Calculated properties

| Formula | Space group | Method | Remark | net magnetic moment μ [μ_B/atom] | experiment |
|---|---|---|---|---|---|
| Ga₃PSe₃ | Pmn2₁ | r2SCAN+rVV10 | - | 0.00 | - |
| dithallium trisulfide (Tl₂S₃) | Cc | r²SCAN | - | 0.00 | - |
| Mn2FeGa3 | Cmce | r²SCAN | - | 0.00 | - |
| GaBa₂GeN | P2₁/m | r2SCAN+rVV10 | - | 0.00 | - |
| InYBa₂Te₅ | Cmc2₁ | r²SCAN | - | 0.00 | - |
| BaLiP | P6₃/mmc | HSE06 | - | 0.00 | - |
| IrMn₃Nb₂ | P6₃/mmc | r²SCAN | - | 0.00 | - |
| BiLaBa₂O₆ | C2/m | r²SCAN | - | 0.00 | - |
| Ga₂HgSe₃ | Pmma | r²SCAN | - | 0.00 | - |
| ThAsSe | P4/nmm | GGA-PBEsol | - | 0.00 | - |
| Cu₄BaO₄ | P4/nbm | r²SCAN | the magnetic order is undecided | 0.22 | - |
| InZnBa | C2/m | r²SCAN | - | 0.00 | - |
| InGeSe₃ | R-3 | r2SCAN+rVV10 | - | 0.00 | - |
| RuMg₈ | I4/mmm | r²SCAN | - | 0.00 | - |
| Mn7F16 | C2/m | r2SCAN+U | the magnetic order is undecided | 0.22 | - |
| RbLaW2O8 | C2/m | HSE06 | - | 0.00 | - |
| SnScRbO₄ | Pm | HSE06 | - | 0.00 | - |
| Hg3BeSe4 | I-42m | r2SCAN+rVV10 | - | 0.00 | - |
| defect chalcopyrite mercury gallium telluride | - | r2SCAN+rVV10 | - | 0.00 | - |
| samarium orthoantimonate (SmSbO₄) | P-1 | r2SCANh | 4f moments left out | 0.00 | - |
| Ag₈Pd₄Ba | I4/mmm | r²SCAN | - | 0.00 | - |
| AlFeY | P-62m | r²SCAN | - | 0.10 | AlFeY (MgZn2 type, P63/mmc): saturation moment per atom 0.033 μB |
| MnSb₂Se₄ | C2/m | r2SCAN+rVV10 | - | 0.00 | - |
| AsSe₂ | P2₁ | r2SCAN+rVV10 | - | 0.00 | - |